Calculated properties

r2SCAN+rVV10 run on β-Si3N4(10-10) carrying NH2 at 4.5 per nm² and NH at 4.5 per nm², with 3.0 NH2 per nm² converted to Cl, 1.32 nm² cell (remark: from a provisional projection) finished: mean ICOHP per Cl–Si bond, added Cl with 1 Si neighbours = -7.29 eV, avg. Cl-Si bond order from ICOBI, added Cl on 1 Si = 0.82